DFT results

Q: What does DD-PBE0 on HSE06 geometries give for a native C interstitial complexed with a substitutional Ge atom (C$_\text{i}$–Ge$_\text{C}$) in cubic diamond (carbon) (charge +1, spin 1/2, about C1 symmetry, nucleus: C with 4 C at 1.47 to 1.58 Å, 2.24 Å from the atom with the most spin, mean of 2 alike)?
A: The isotropic HFCC for ¹³C is 24.2 MHz, the dipolar ¹³C hyperfine coupling constant T (A∥ = a$_{iso}$ + 2T) is 3.17 MHz and the spin-up minus spin-down electron count in the atom's Voronoi cell is 0.022 electrons.

Q: What does r²SCAN on HSE06 geometries give for Ti incorporated on the Si sublattice complexed with Cl incorporated on the C sublattice (Ti$_\text{Si}$–Cl$_\text{C}$) in 4H-silicon carbide (4H polytype, charge 0, spin 1/2, on the quasi-cubic site of C and the quasi-cubic site of Si, about Cs symmetry, nucleus: C with 4 Si at 1.87 to 1.89 Å, 4.05 Å from the atom with the most spin, mean of 2 alike) (remark: the ground state is unsure; in a test radical the isotropic part was over 25% off the all-electron value)?
A: The isotropic HFCC for ¹³C is 16.6 MHz and the dipolar ¹³C hyperfine coupling constant T (A∥ = a$_{iso}$ + 2T) is 1.02 MHz.